First-principles data

At the PBEsol on HSE06 geometries level, manganese replacing zirconium in monoclinic zirconium dioxide (charge -1, spin 2, about C1 symmetry, nucleus: Mn with 6 O at 1.89 to 2.28 Å, part of the defect and with the most spin) (remark: transition-metal guests' couplings missed their lab check; the orbital term is left out, and may be large) shows an isotropic ⁵⁵Mn HFC a_iso of -107 MHz and a ⁵⁵Mn anisotropic hyperfine coupling b (A∥ = a + 2b) of 28.2 MHz.
At the HSE06 level, oxygen interstitial close to the amorphous SiO2/amorphous InGaZnO4 interface (5.7 Å into the amorphous InGaZnO4 from interface 1, bonded to 1 In + 1 O + 1 Zn at charge +2, bonded to 2 Ga + 1 In + 1 Zn at charge -2) (remark: one site in one model; the defect moves or rebonds away from this site) shows a total spin magnetisation in charge state 0 of 0.00 Bohr magnetons, a shortest interatomic distance from the O atom to a bonded neighbour, Zn, charge state 0 of 1.934 Å and a partial charge of the oxygen atom from intrinsic atomic orbitals, charge state 0 of -1.12 e.
According to r2SCAN+rVV10, the reaction Sn-O + H2 → Sn-H + H-O of one molecule with one Sn-O bond in amorphous SnO2 (lowest found in a search over such bonds) (remark: this method missed its lab check on reaction energies; a learned potential made the glass; the search is unsure in glasses with a metal; reducing the cations instead may be far more favourable; the attacked bond doesn't fully break) has an overall reaction energy from the free gas molecule and guest-free glass to the product (negative if downhill) of -0.75 eV.
According to HSE06, the selenium–oxygen complex (Se_{Si}–O_{i}) in silicon-I (charge +1, spin 1/2, about Cs symmetry, nucleus: Si with 3 Si at 2.33 to 2.35 Å and 1 Se at 2.59 Å, with the most spin, mean of 2 alike) (remark: probably depends on the cell's size) has a N↑ − N↓ in the atom's Voronoi cell of 0.160 electrons, a l = 0 projected spin population in the atom's PAW sphere of 0.007 electrons and a N_p↑ − N_p↓ in the atom's PAW sphere of 0.056 electrons.
According to r²SCAN, an O atom (bonded to 1 Ga and 2 Zn; 1.72 Å from the defect) at interstitial H (charge -1; as a hydroxyl; nearest metals Ga at 2.4 Å, Ga at 2.5 Å, Zn at 2.8 Å, Ga at 2.8 Å and Zn at 3.3 Å) in amorphous Ga-Zn oxide (Ga:Zn = 1:2) (remark: not checked against measurements; a learned potential made the glass; it may ionize in a larger cell; metals trap two of the electrons, and in HSE06 such forms are almost never as stable as charge +1; includes a lasting rearrangement of the glass; without the cell's charged background, about 0.2 eV higher per unit of positive charge; with the core hole its sign may differ) has an initial-state chemical shift of the O 1s binding energy from its mean in the defect-free film of 0.01 eV and a ΔE_B(O 1s, initial state) with respect to the same site in the defect-free cell of 0.45 eV.
According to optB88-vdW//rev-vdW-DF2, the reaction 1/2 [Cu(iPr-amd)]2(g) + 7/2 [AlH(CH3)2]2(g) → CuAl2(s) + Al(iPr-amd)(CH3)2(g) + 4 Al(CH3)3(g) + 7/2 H2(g) (iPr-amd: N,N'-diisopropylacetamidinate) (remark: this method missed its lab check, putting depositions too far uphill) has a reaction energy without zero-point or thermal corrections of 0.14 eV, a free energy of reaction, ΔG_r, at 200 °C and a partial pressure of 1 bar for each gas of -3.15 eV, a free energy of reaction, ΔG_r, at 300 °C and a partial pressure of 1 bar for each gas of -3.78 eV and a free energy of reaction, ΔG_r, at 400 °C and a partial pressure of 1 bar for each gas of -4.42 eV.
According to rev-vdW-DF2, SiCl4 adsorbed on Ni/Si-terminated NiSi(111) precovered with 6.9 Cl per nm² (1.16 nm² cell) has a Cl–Si bond length in the adsorbate of 2.04 Å.
According to r2SCAN+rVV10, the reaction O-H* + TiCp2Me2 → O-Ti(C5H5)2Me* + CH4 (first ligand exchange) on hydroxylated TiO2 (anatase) (001), 4.7 terminal OH/nm^2 (1.28 nm² cell) (remark: not checked against measurements) has an adsorption energy before reaction, E(adsorbed) − E(separated) of -0.77 eV, an E(separated products) − E(separated reactants) of -2.39 eV, a reaction energy ΔE, separated reactants → adsorbed products (before desorption) of -2.59 eV and an E_des of the gaseous product of 0.20 eV.
At the r2SCAN-D4//ωB97X-D3(BJ) level, the reactant complex of the gas-phase abstraction Rh(Me-amd)(CO)2 + O → Rh(CH3NC(CH2)NCH3)(CO)2 + OH (triplet; Me-amd: N,N'-dimethylacetamidinate) (remark: not checked against measurements) shows a ΔH_298 with respect to the isolated reactants of -130.9 kJ mol⁻¹.
According to G0W0@ωB97X-D3(BJ)//ωB97X-D3(BJ), gaseous AlF3(SMe2) (name: (dimethyl sulfide)trifluoroaluminium) (remark: not checked against measurements) has a vertical ionization energy from occupied level 8 (counted from the HOMO, degenerate levels as one) of 15.6 eV, a vertical ionization energy from occupied level 9 (counted from the HOMO, degenerate levels as one) of 15.8 eV, a vertical ionization energy from occupied level 10 (counted from the HOMO, degenerate levels as one) of 16.1 eV, a vertical ionization energy from occupied level 11 (counted from the HOMO, degenerate levels as one) of 16.6 eV, a vertical ionization energy from occupied level 12 (counted from the HOMO, degenerate levels as one) of 16.7 eV and a vertical ionization energy from occupied level 13 (counted from the HOMO, degenerate levels as one) of 17.1 eV.
According to r2SCAN ΔSCF on r2SCAN+rVV10 geometries, a surface Ge atom (bonded to 3 Ge, and to Ga of the adsorbate; 0.2 Å below the adsorbate-free surface's top heavy atom) beside intact adsorbed GaMe3 on bare (100)-oriented germanium surface with asymmetric dimers in a primitive (2×2) pattern (coverage 0.78 per nm²) (remark: its lab check passed, but had no case like this; a 3p hole stands in for the 3d one; at best metastable, as a reacted form is lower) has a Ge 3d5/2 binding energy (referenced to the vacuum level of the adsorbate-free surface, calibrated to one measured line) of 33.33 eV, a Ge 3d5/2 core-level shift with respect to the substrate line of -0.47 eV, an initial-state contribution to the Ge 3d5/2 core-level shift relative to the substrate peak of -0.48 eV and a Ge 3d5/2 final-state shift vs. the substrate line of 0.01 eV.
According to r2SCAN ΔSCF, the gallium–zirconium complex (Ga_{Al}–Zr_{Al}) in α-aluminum oxide (charge +1, atom: Ga with 6 O at 1.88 to 2.10 Å, part of the defect) (remark: such values missed their lab check, which had only other elements) has a Ga 2p core-level shift with respect to Ga_Al in the 0 charge state of 0.53 eV, an initial-state contribution to the Ga 2p core-level shift relative to substitutional Ga on the Al site in charge state 0 of 0.58 eV and a final-state component of the Ga 2p CLS (vs. Ga_Al with q = 0) of -0.05 eV.